{"compound": "AlBNP", "space_group": "P3m1", "system": "neutral Va(N) center, under -1% of biaxial strain in the (0001) plane (on the ordered crystal's own axes), 36-atom cell", "method": "HSE03", "computed gap between filled and empty levels [eV]": 0.000}